Calculated properties

Si52N56H16 model of Si-rich a-SiN:H with 13% hydrogen content, one N2 molecule | r2SCAN+rVV10 (remark: not checked against measurements; the glass is a bond-switching model; for the intact gas, which may also react with the glass; may be too low, as a cell with no path isn't counted; in some cells the gas reacts beyond the saddle, or the gas is partly an ion, which semilocal DFT favours) | barrier to permeation (highest point of the easiest path through the glass, relative to the free gas, median over 3 cells): 4.28 eV | barrier to permeation with zero-point energy (highest point of the easiest path through the glass, relative to the free gas, median over 3 cells): 4.35 eV | barrier to diffusion (highest point of the easiest path through the glass, relative to the lowest site, median over 3 cells): 4.44 eV | barrier to diffusion with zero-point energy (highest point of the easiest path through the glass, relative to the lowest site, median over 3 cells): 4.48 eV
ZrN (Fm-3m), sulfur atoms randomly occupying nitrogen lattice sites, 12.0 per 100 lattice sites, or 24% of the N sites | DFT (PBEsol) | density: 6.92 g/cm³ | volume change from the perfect crystal with as many sites (uncertain by 0.5 points or more): 11.2 %
2×1-reconstructed diamond(001) surface, otherwise fully H-terminated, reaction Br* + H* → HBr(g) (recombinative desorption) at the two atoms of one dimer (C-Br and C-H), 1.01 nm² cell | ωB97M-V//r2SCAN+rVV10 with a CCSD(T) cluster correction (remark: r2SCAN+rVV10 missed its lab check on barriers; a higher saddle may lie on the way; a lower path may exist; the products lie above the transition state; the saddle covers only part of the step; the saddle may be that of another motion; the surface rearranged as it relaxed) | activation barrier: 2.91 eV | overall barrier (largest rise from any state to a later one, desorption included): 3.22 eV
wurtzite AlN, Ga_{Al}-V_{Al} pair, net spin 1 μB at charge -2 and 0 μB at charge -3, in a metastable form at charge -2 | DFT (r2SCAN) | mass-weighted displacement ΔQ between the charge states (-2/-3): 1.47 amu^½ Å | largest displacement of an atom between the charge states (-2/-3): 0.14 Å
oxidative addition reaction Co(CO)3 + CH4 → CoH(CH3)(CO)3 in the gas phase | CCSD(T)//ωB97X-D3(BJ) (remark: the same calculation in ωB97M-V missed its lab check on activation energies; a large T1 diagnostic; its basis overbinds saddles with such heavy atoms, so the barrier is probably too low) | activation enthalpy at 298 K (from separated reactants, doublet path): 53.8 kJ/mol
monoclinic ZrO2, space group P21/c, doped with strontium (6.25% of cation sites) and containing 3.12% compensating oxygen vacancies, clamped to the polar phase's (001) plane at -2% biaxial strain, in its own lowest orientation, one quasi-random Zr30Sr2O62 cell | r2SCAN+rVV10 (remark: not checked against measurements) | energy relative to the polar Pca21 film: 14.4 meV per formula unit
bare Si0.5Ge0.5(100) in the p(2×2) buckled-dimer reconstruction, O atom (bonded to 2 Si and Ge of the surface) of reacted O2 (split into O (on Si) and O (on Ge and Si)), coverage 0.82 per nm² | r2SCAN on r2SCAN+rVV10 geometries (remark: one random arrangement of the alloy; other products may be lower) | Bader charge of O (ground state): -1.58 e | Bader charge of O (with the core hole, counting its charge): -0.99 e | adsorbate's gain of Bader electrons with the core hole (which overstates the charge transfer): 0.39
amorphous mixed oxide of indium, gallium and zinc in the atomic proportions 1:3:2, Ga atom (bonded to 4 O; 2.78 Å from the defect) at an O vacancy (charge +2; the missing O was bonded to 2 In and 1 Ga; nearest metals In at 2.2 Å, Ga at 2.8 Å, In at 3.0 Å, Zn at 3.2 Å and Ga at 3.3 Å) | DFT (r2SCAN) (remark: such values missed their lab check; a learned potential made the glass) | quadrupole coupling C_Q of ⁷¹Ga: 26.1 MHz | field-gradient asymmetry η: 0.88